DFT results

formula & symmetry & system & functional & atomic volume [Å3/atom] \\
\hline
orthorhombic TaTiAl6 & Cmme, no. 67 & pressurized to 8 GPa & r2SCAN meta-GGA & 14.8 \\